compound  symmetry  method  result
Sc₃Cu₇Zn₂ intermetallic  R3̄m  r²SCAN  average volume of scandium atoms by Bader partitioning 11.7 Å3; average volume of copper atoms by Bader partitioning 15.7 Å3; average volume of zinc atoms by Bader partitioning 14.7 Å3
cubic K₂NaYF₆  -  r²SCAN  average volume of potassium atoms by Bader partitioning 21.2 Å3; average volume of sodium atoms by Bader partitioning 7.3 Å3; average volume of yttrium atoms by Bader partitioning 11.9 Å3; average volume of fluorine atoms by Bader partitioning 17.4 Å3